Simulation summary

Q: What does DFT-PBEsol give for substitutional Mn on Sc sites at the Σ5 (210)[001] STGB in L1₂ Al3Sc (0.89 solute atoms/nm²) (remark: not checked against measurements)?
A: The ΔE_seg, most stable site, referenced to the like site in bulk Al3Sc (negative for binding) is -0.36 eV.